First-principles data

r²SCAN shifted to the HSE06 gap predicts that monoclinic AgF6Pd2 (C2/m) has a calculated E_onset − Eg of 0.24 eV, a photon energy at which the direct absorption coefficient reaches 10 μm⁻¹ of 1.79 eV, a direct optical absorption coefficient α at λ = 589 nm of 34 per μm and a theoretical maximum power conversion efficiency of a 0.5 μm thick solar cell from direct absorption of 24.3 %.
DFT-r2SCAN predicts that tetragonal Li8N2Se (I4_1md) has a B/G of 1.38, a longitudinal wave speed cL of 6.85 km s⁻¹, a transverse acoustic velocity of 4.15 km s⁻¹, a mean acoustic wave velocity of 4.59 km s⁻¹, a Debye temperature θD of 613 K and a κL,min of 1.7 W/(m K).
r²SCAN+rVV10 gives monoclinic F16Sn7 (C2/c) a Sn–F nearest-neighbor distance of 1.97 Å.
r²SCAN+U predicts that monoclinic Ni3O14P4Zn (P2_1/c) has a Vzz(Zn) of 9.52 ×10²¹ V/m², a zinc electric field gradient (EFG) asymmetry parameter of 0.04, a Zn quadrupolar coupling constant CQ (absolute value) of 28.1 MHz and a highest ν_NQR(Zn) of 8.42 MHz.